Calculated properties

Calculations on (Sc, Cl) co-doped rutile TiO2 with 1 Sc replacing Ti and 1 Cl replacing O in 16 formula units (most stable configuration found, cell and ions fully relaxed, Cm symmetry, ideal rutile axes (a ≤ b)) with DFT (PBEsol) (remark: the same calculation in PBEsol on the r2SCAN+rVV10 structure missed its lab check; the rutile cell can't hold a distortion that may lower it) yield an a-axis high-frequency permittivity ε_∞ of 6.59, a b-axis optical permittivity of 6.59 and a c-axis electronic dielectric constant of 7.99.
Calculations on the Ruddlesden-Popper phase Sr5Ti4O13 ((001) film clamped to the lattice of LaNiO3, space group Ccce, the ideal Ruddlesden-Popper cell's axes a ≤ b) with DFT (PBEsol) (remark: the same calculation in PBEsol on the r2SCAN+rVV10 structure missed its lab check) yield an a-axis high-frequency permittivity ε_∞ of 5.92, a b-axis optical permittivity of 5.92 and a c-axis electronic dielectric constant of 5.60.
With DFT (LDA), we obtain for BaZrO3 (perovskite, 8 f.u. cell, 1 Ce in place of Zr) (R-3 phase, no external stress, a ≤ b ≤ c in pseudocubic notation) (remark: the same calculation in PBEsol on the r2SCAN+rVV10 structure missed its lab check) an a-axis high-frequency permittivity ε_∞ of 5.02, a b-axis optical permittivity of 5.02 and a c-axis electronic dielectric constant of 5.02.
With DFT (LDA), we obtain for TiO2 (anatase, 16 f.u.) with Gd on 1 of the Ti sites and F on 1 of the O sites (most stable arrangement identified, P1 cell fully relaxed at 0 GPa, ideal anatase axis convention with a ≤ b) (remark: the same calculation in PBEsol on the r2SCAN+rVV10 structure missed its lab check; functionals give different space groups) an a-axis high-frequency permittivity ε_∞ of 6.33, a b-axis optical permittivity of 6.57 and a c-axis electronic dielectric constant of 5.97.
With DFT (LDA), we obtain for KTaO3 perovskite ((111) film at 0% biaxial strain, space group Pm-3m, pseudocubic axes a ≤ b ≤ c) (remark: the same calculation in PBEsol on the r2SCAN+rVV10 structure missed its lab check) an a-axis high-frequency permittivity ε_∞ of 5.48, a b-axis optical permittivity of 5.48 and a c-axis electronic dielectric constant of 5.48.
Calculations on anatase TiO2 with 4 Sb for Ti and 1 Ti vacancy in 16 formula units (lowest arrangement found, stress-free, space group P1, the ideal anatase cell's axes a ≤ b) with PBEsol on r2SCAN+rVV10 geometries (remark: this method missed its lab check) yield an a-axis high-frequency permittivity ε_∞ of 5.64, a b-axis optical permittivity of 5.59 and a c-axis electronic dielectric constant of 5.42.
With DFT (LDA), we obtain for BaZrO3 (perovskite, 8 f.u. cell, 4 Hf in place of Zr) (1 SQS cell, unstressed, sp. gr. P2/m, a_pc ≤ b_pc ≤ c_pc) (remark: the same calculation in PBEsol on the r2SCAN+rVV10 structure missed its lab check; its symmetry isn't settled) an a-axis high-frequency permittivity ε_∞ of 4.82, a b-axis optical permittivity of 4.82 and a c-axis electronic dielectric constant of 4.87.
With DFT (LDA), we obtain for perovskite-phase SrZrO3 with Y occupying 1 of the Zr sites and F occupying 1 of the O sites in 8 formula units (most favorable arrangement found, cell and ions relaxed, space group P1, referred to pseudo-cubic axes a ≤ b ≤ c) (remark: the same calculation in PBEsol on the r2SCAN+rVV10 structure missed its lab check) an a-axis high-frequency permittivity ε_∞ of 4.42, a b-axis optical permittivity of 4.53 and a c-axis electronic dielectric constant of 4.53.
Calculations on rock-salt ZnO with 4 Be for Zn in 16 formula units (one quasi-random cell, stress-free, space group P1, pseudocubic axes a ≤ b ≤ c) with DFT (PBEsol) (remark: the same calculation in PBEsol on the r2SCAN+rVV10 structure missed its lab check; the rock-salt cell is probably only metastable; the rock-salt cell is far from its ideal form; functionals give different forms of the rock-salt cell) yield an a-axis high-frequency permittivity ε_∞ of 4.57, a b-axis optical permittivity of 4.53 and a c-axis electronic dielectric constant of 4.52.
Calculations on perovskite-type SrZrO3 co-doped on the Sr sublattice with 1 Bi and 1 Li per 8 formula units (most stable of the arrangements considered, mechanically free, symmetry Pm, pseudocubic a, b, c from shortest to longest) with DFT (PBEsol) (remark: the same calculation in PBEsol on the r2SCAN+rVV10 structure missed its lab check) yield an a-axis high-frequency permittivity ε_∞ of 4.85, a b-axis optical permittivity of 4.80 and a c-axis electronic dielectric constant of 4.89.
Calculations on perovskite CaTiO3 with 1 La for Ca and 1 K for Ca in 8 formula units (lowest arrangement found, stress-free, space group R3, pseudocubic axes a ≤ b ≤ c) with DFT (PBEsol) (remark: the same calculation in PBEsol on the r2SCAN+rVV10 structure missed its lab check) yield an a-axis high-frequency permittivity ε_∞ of 5.94, a b-axis optical permittivity of 5.94 and a c-axis electronic dielectric constant of 5.94.
With DFT (PBEsol), we obtain for perovskite SrZrO3 with 1 Al for Zr and 1 F for O in 8 formula units (lowest arrangement found, stress-free, space group P1, pseudocubic axes a ≤ b ≤ c) (remark: the same calculation in PBEsol on the r2SCAN+rVV10 structure missed its lab check) an a-axis high-frequency permittivity ε_∞ of 4.50, a b-axis optical permittivity of 4.51 and a c-axis electronic dielectric constant of 4.45.
With DFT (PBEsol), we obtain for rutile TiO2 with 2 W for Ti and 1 Ti vacancy in 16 formula units (lowest arrangement found, stress-free, space group Fmm2, the ideal rutile cell's axes a ≤ b) (remark: the same calculation in PBEsol on the r2SCAN+rVV10 structure missed its lab check) an a-axis high-frequency permittivity ε_∞ of 7.08, a b-axis optical permittivity of 7.08 and a c-axis electronic dielectric constant of 7.92.
With DFT (LDA), we obtain for NaCl-type MgO supercell (16 f.u.) with 2 Sc and 2 Li substituting for Mg (lowest-energy config. found, stress = 0, SG C2/m, pseudocubic a ≤ b ≤ c) (remark: the same calculation in PBEsol on the r2SCAN+rVV10 structure missed its lab check) an a-axis high-frequency permittivity ε_∞ of 3.43, a b-axis optical permittivity of 3.40 and a c-axis electronic dielectric constant of 3.40.
Calculations on perovskite CaTiO3 with 1 In for Ti and 1 interstitial H in 8 formula units (lowest arrangement found, stress-free, space group P1, pseudocubic axes a ≤ b ≤ c) with DFT (LDA) (remark: the same calculation in PBEsol on the r2SCAN+rVV10 structure missed its lab check) yield an a-axis high-frequency permittivity ε_∞ of 5.73, a b-axis optical permittivity of 5.60 and a c-axis electronic dielectric constant of 5.66.
Calculations on perovskite-phase SrHfO3 with In occupying 1 of the Hf sites and F occupying 1 of the O sites in 8 formula units (most favorable arrangement found, cell and ions relaxed, space group P1, referred to pseudo-cubic axes a ≤ b ≤ c) with DFT (LDA) (remark: the same calculation in PBEsol on the r2SCAN+rVV10 structure missed its lab check) yield an a-axis high-frequency permittivity ε_∞ of 4.37, a b-axis optical permittivity of 4.37 and a c-axis electronic dielectric constant of 4.28.
With DFT (LDA), we obtain for anatase TiO2 with 2 In for Ti and 1 W for Ti in 16 formula units (lowest arrangement found, stress-free, space group C2, the ideal anatase cell's axes a ≤ b) (remark: the same calculation in PBEsol on the r2SCAN+rVV10 structure missed its lab check) an a-axis high-frequency permittivity ε_∞ of 6.40, a b-axis optical permittivity of 6.40 and a c-axis electronic dielectric constant of 5.83.
With DFT (LDA), we obtain for a (001) TiO2/HfO2 SL (anatase) (2/1 periodicity in cation planes, stress-free C2/c structure, ideal anatase frame with a ≤ b) (remark: the same calculation in PBEsol on the r2SCAN+rVV10 structure missed its lab check) an a-axis high-frequency permittivity ε_∞ of 5.81, a b-axis optical permittivity of 5.81 and a c-axis electronic dielectric constant of 5.29.
With PBEsol on r2SCAN+rVV10 geometries, we obtain for perovskite SrHfO3 with 1 Zn for Hf and 2 Nb for Hf in 8 formula units (lowest arrangement found, stress-free, space group P-1, pseudocubic axes a ≤ b ≤ c) (remark: this method missed its lab check) an a-axis high-frequency permittivity ε_∞ of 4.69, a b-axis optical permittivity of 4.66 and a c-axis electronic dielectric constant of 4.68.
With PBEsol on r2SCAN+rVV10 geometries, we obtain for the Ruddlesden-Popper phase Sr4Ti3O10 ((001) film clamped to the lattice of LaNiO3, space group Cmce, the ideal Ruddlesden-Popper cell's axes a ≤ b) (remark: this method missed its lab check; the Ruddlesden-Popper cell can't hold tilts that may lower it) an a-axis high-frequency permittivity ε_∞ of 5.81, a b-axis optical permittivity of 5.81 and a c-axis electronic dielectric constant of 5.44.
Calculations on perovskite-phase BaZrO3 with In occupying 1 of the Zr sites and F occupying 1 of the O sites in 8 formula units (most stable of the arrangements considered, mechanically free, symmetry Pm, pseudocubic a, b, c from shortest to longest) with DFT (PBEsol) (remark: the same calculation in PBEsol on the r2SCAN+rVV10 structure missed its lab check; its symmetry isn't settled) yield an a-axis high-frequency permittivity ε_∞ of 4.79, a b-axis optical permittivity of 4.85 and a c-axis electronic dielectric constant of 4.72.
With DFT (PBEsol), we obtain for a (001) TiO2/GeO2 SL (anatase) (2/1 periodicity in cation planes, stress-free C2/c structure, ideal anatase frame with a ≤ b) (remark: the same calculation in PBEsol on the r2SCAN+rVV10 structure missed its lab check) an a-axis high-frequency permittivity ε_∞ of 5.79, a b-axis optical permittivity of 5.79 and a c-axis electronic dielectric constant of 5.64.
With DFT (LDA), we obtain for perovskite SrHfO3 with 1 Zn for Sr in 8 formula units (stress-free, space group Pm, pseudocubic axes a ≤ b ≤ c) (remark: the same calculation in PBEsol on the r2SCAN+rVV10 structure missed its lab check) an a-axis high-frequency permittivity ε_∞ of 4.54, a b-axis optical permittivity of 4.46 and a c-axis electronic dielectric constant of 4.44.
Calculations on rock-salt BaO with 1 Ca for Ba in 16 formula units (stress-free, space group R3m, pseudocubic axes a ≤ b ≤ c) with DFT (PBEsol) (remark: the same calculation in PBEsol on the r2SCAN+rVV10 structure missed its lab check) yield an a-axis high-frequency permittivity ε_∞ of 4.28, a b-axis optical permittivity of 4.28 and a c-axis electronic dielectric constant of 4.28.